DFT results

Calculations on the reaction HfCl4 → HfCl3* + Cl* on amorphous SiO2 with 4.1 Si-CH3 groups/nm² (1.45 nm² cell, gas at 10 Pa) with transition-state theory on r²SCAN+rVV10 (remark: this method missed its lab check on sticking probabilities; an unconfirmed saddle; may include the release of crowding strain; one patch of a glass that a learned potential made; the slab may have a lower form; with estimated vibrations) yield a log10 of the prefactor of the reaction from the adsorbed state in s⁻¹ (250 °C) of 13.2 and a log10 of the rate constant of the reaction from the adsorbed state in s⁻¹ (250 °C) of -5.8. With transition-state theory on r²SCAN+rVV10, we obtain for the reaction [I]* + Hf(NMe2)4 → NMe2* + [I]Hf(NMe2)3 (Hf(NMe2)4 = tetrakis(dimethylamido)hafnium) at a full inhibitor layer of iodoethane (bound by EtI → C2H4* + I* + ½ H2; 2.5 per nm²) on clean (0001) surface of ruthenium (1.57 nm² cell, gas at 10 Pa) (remark: not checked against measurements; from a constrained structure, not a true saddle; the products lie above the transition state; with estimated vibrations) a log10 of the prefactor of the reaction from the adsorbed state in s⁻¹ (250 °C) of 8.6 and a log10 of the rate constant of the reaction from the adsorbed state in s⁻¹ (250 °C) of -7.4.